Calculated properties

compound & symmetry & system & method & result & expt. \\
\hline
rhombohedral InAlF$_{6}$ & R-3 & - & DFT-HSE06 & computed smallest valence-to-conduction band separation at the same k-point 7.79 eV & - \\
tetragonal RbLu$_{2}$OF$_{5}$ & I-4m2 & - & DFT-r2SCAN & net spin moment 0.0 Bohr magnetons per atom & - \\
CaMoO$_{7}$W & #1 & - & DFT-r2SCAN & ρ 5.42 g/cm3; energy above the convex hull of competing phases 55 meV/atom; E$_{coh}$ per atom 6.08 eV atom⁻¹ & - \\
ZnMoO4 & P63mc & - & DFT-PBE & ρ 2.38 g/cm3; energy above the convex hull of competing phases -39 meV/atom; E$_{coh}$ per atom 5.17 eV atom⁻¹ & ZnMoO4 (P-1): density 4.34 g/cm³ \\
triclinic AgHg(SeO$_{4}$)$_{2}$ & P-1 & - & DFT-r2SCAN & energy above the convex hull of competing phases 19 meV/atom & - \\
rocksalt KH & - & start: r²SCAN & G0W0@r²SCAN & smallest vertical quasi-particle gap at the G₀W₀ level with an r²SCAN reference 6.32 eV; r2SCAN-based G0W0 direct–fundamental gap difference 0.00 eV & - \\
cubic ScCo & Pm-3m & - & DFT-r2SCAN & ρ 5.58 g/cm3; energy above the convex hull of competing phases -78 meV/atom; E$_{coh}$ per atom 4.67 eV atom⁻¹; D(E$_{F}$) 0.29 per eV per atom & - \\
hexagonal NaCuSe & P6$_{3}$/mmc & - & HSE06+D3, of the electrons alone, at long wavelengths & refractive index n 2.498; birefringence Δn 0.445 & - \\
cubic CrBe$_{3}$ & Pm-3m & - & DFT-r2SCAN & E$_{form}$ -0.1 eV atom⁻¹ & - \\
hexagonal NaBaAs & P-62m & - & DFT-HSE06 & computed smallest valence-to-conduction band separation at the same k-point 1.39 eV & - \\
triclinic SbCl$_{5}$·H$_{2}$O & P1 & - & optB86b-vdW & cell volume per atom 22 Å³/atom & - \\
tetragonal BaNiC$_{2}$ & P4/mmm & - & DFT-r2SCAN & net spin moment 0.0 Bohr magnetons per atom & - \\